| Compound | Symmetry | Case | Method | Remark | Result |
|---|---|---|---|---|---|
| AsSi2TaO8 | I-4m2 | - | DFT-PBE | - | hole effective mass m_h* harmonically averaged over directions 0.559 m0 |
| β-Ge3N4 | - | +2.25% axial strain in the [1-100] direction | DFT-PBE | doubtful | hole effective mass m_h* harmonically averaged over directions 5.491 m0 |
| AgBP2S6 | - | 2D slab, ε_biax = -1.5% in plane | DFT-PBEsol | - | hole effective mass m_h* harmonically averaged over directions 0.872 m0 |
| Ge2HfZrO6 | R3m | at 6 GPa | DFT-PBE | - | hole effective mass m_h* harmonically averaged over directions 1.440 m0 |
| Pb7Bi4Se13 | C2/m | - | DFT-PBEsol | - | hole effective mass m_h* harmonically averaged over directions 1.139 m0 |
| calcite-type MnCO3 | - | - | LAK | doubtful | hole effective mass m_h* harmonically averaged over directions 3.899 m0 |
| In5Al2PAs6 | Imm2 | ε_biax = -1% in the (001) plane | DFT-PBEsol | doubtful: the gap is so narrow that the bands may be inverted | hole effective mass m_h* harmonically averaged over directions 0.060 m0 |
| defect chalcopyrite HgGa2S4 | - | - | PBE+D3(BJ) | - | hole effective mass m_h* harmonically averaged over directions 0.400 m0 |
| MoWSSe3 | P3m1 | - | rev-vdW-DF2 | - | hole effective mass m_h* harmonically averaged over directions 0.914 m0 |
| SiH | P-3m1 | - | rev-vdW-DF2 | doubtful | hole effective mass m_h* harmonically averaged over directions 0.282 m0 |
| HgZn5S4Se2 | Cm | - | DFT-r2SCAN | - | hole effective mass m_h* harmonically averaged over directions 0.443 m0 |
| MgSn3O4 | P4mm | - | DFT (LDA) | - | hole effective mass m_h* harmonically averaged over directions 1.059 m0 |
| NaNbSe2 | P6_3/mmc | ε_biax = +2.4% in the (0001) plane, all other strains zero | DFT-r2SCAN | - | hole effective mass m_h* harmonically averaged over directions 0.709 m0 |
| ScNbO4 | Cmmm | +4.5% shear strain between [001] and [100] | DFT-r2SCAN | - | hole effective mass m_h* harmonically averaged over directions 2.175 m0 |
| half-Heusler TaFeSb | - | ε_biax = +0.5% in the (001) plane | WC | - | hole effective mass m_h* harmonically averaged over directions 0.958 m0; energy relative to the unstrained structure 0.919 meV atom⁻¹; avg. in-plane stress (+ = tension) 1.913 GPa |
| cubic LaAlO3 | - | - | DFT-r2SCAN | doubtful | hole effective mass m_h* harmonically averaged over directions 0.914 m0 |
| NaLiTaNbO6 | R3 | - | DFT-PBE | - | hole effective mass m_h* harmonically averaged over directions 2.916 m0 |
| Cs2SnBr3I3 | R3m | +2% biaxial strain in the (11-20) plane | DFT-PBEsol | doubtful | hole effective mass m_h* harmonically averaged over directions 0.590 m0 |
| LaSnAlTiO6 | F-43m | +2% axial strain in the [111] direction | SCAN | doubtful | hole effective mass m_h* harmonically averaged over directions 0.994 m0 |
| Mg2Cd3STe4 | Cm | -0.8% axial strain in the [010] direction | DFT-PBE | - | hole effective mass m_h* harmonically averaged over directions 0.284 m0; energy relative to the unstrained structure 0.299 meV atom⁻¹; σ_uniaxial (tensile > 0) -0.323 GPa |
| CaHgOS | P6_3mc | - | DFT (LDA) | - | hole effective mass m_h* harmonically averaged over directions 0.349 m0; arithmetic mean of the Voigt and Reuss shear moduli 19.29 GPa; VRH-averaged elastic modulus E 53.33 GPa; elastic constant C11 110.5 GPa; elastic constant C12 61.94 GPa |
| Hf2ZrSnO8 | Pmm2 | - | PBEsol+U | - | hole effective mass m_h* harmonically averaged over directions 1.439 m0 |
| SnSiO4 | I4_1md | - | DFT-PBEsol | - | hole effective mass m_h* harmonically averaged over directions 1.363 m0 |
| Sn5GeSi4 | Imm2 | - | WC | - | hole effective mass m_h* harmonically averaged over directions 0.076 m0 |
| Zn4S3Te | P3m1 | - | AM05 | - | hole effective mass m_h* harmonically averaged over directions 0.274 m0 |
| LaLuO3 | R-3c | at 16 gigapascals | revPBE+D3(BJ) | - | hole effective mass m_h* harmonically averaged over directions 0.966 m0 |
| CrOCl | P2/c | - | DFT (LDA) | - | hole effective mass m_h* harmonically averaged over directions 2.046 m0; maximum local spin moment 2.858 μ_B |
| AlB5N6 | Amm2 | - | GFN1-xTB (tight binding) | doubtful: it relaxed to a cell whose proportions differ from the given one's by over 8% | hole effective mass m_h* harmonically averaged over directions 1.802 m0 |
| Zr3Hf2O10 | C2/m | - | DFT (LDA) | doubtful | hole effective mass m_h* harmonically averaged over directions 0.711 m0 |
| Pb3HfZrTiO9 | P3m1 | +2% biaxial strain in the (0001) plane | revPBE | - | hole effective mass m_h* harmonically averaged over directions 1.794 m0; energy relative to the unstrained structure 9.329 meV atom⁻¹; avg. in-plane stress (+ = tension) 5.050 GPa |
| HgInGaS4 | Aem2 | - | DFT-PBEsol | - | hole effective mass m_h* harmonically averaged over directions 0.715 m0 |
| HfZrSiO6 | P3m1 | - | DFT-PBEsol | doubtful | hole effective mass m_h* harmonically averaged over directions 1.300 m0 |